DFT results

Task: estimate the r2SCAN result for tetragonal Ag4TiLi5 (P4/nmm, tetragonal).
Answer: energy of formation -0.12 eV per atom

Q: What does r2SCAN give for tetragonal InLiCs (I-42m, tetragonal)?
A: The energy of formation is -0.16 eV per atom.

Q: What does r2SCAN give for tetragonal AcOCl (actinium oxychloride) (P4/nmm, tetragonal)?
A: The energy of formation is -3.52 eV per atom.

Q: What does PBEsol give for cubic Ni6Mg2BH (Fm-3m, cubic)?
A: The energy of formation is -0.30 eV per atom.

Q: What does r2SCAN give for rhombohedral Pb2Tl3Pd3Cs2 (R-3m, rhombohedral)?
A: The energy of formation is -0.26 eV per atom.

Task: estimate the r²SCAN+rVV10 result for rhombohedral Sc3Li3Te2O12 (R3, rhombohedral).
Answer: energy of formation -2.50 eV per atom

Q: What does PBE give for monoclinic InS (indium monosulfide) (C2/m, monoclinic)?
A: The energy of formation is -0.52 eV per atom.
Measurements on InS (Pnnm) find a formation enthalpy of -138.1 kJ/mol (298.15 K).

Task: estimate the PBEsol result for Na2S2O7 (C2).
Answer: energy of formation -1.65 eV per atom
In the lab, Na2S2O7 (P-1) shows a formation enthalpy of -1925.1 kJ/mol (298 K).

Task: estimate the r²SCAN+rVV10 result for rhombohedral MgAl2O6Te (R-3, rhombohedral).
Answer: energy of formation -2.55 eV per atom

Task: estimate the r2SCAN result for Mn5PtSn2 (P-4m2).
Answer: energy of formation -0.21 eV per atom

Task: estimate the r²SCAN+rVV10 result for BiCuPdO4 (C2/c).
Answer: energy of formation -0.96 eV per atom

Task: estimate the r²SCAN+rVV10 result for NaReO4 (I41/a).
Answer: energy of formation -2.00 eV per atom
In the lab, it shows a formation enthalpy of -1042 kJ/mol (298.15 K).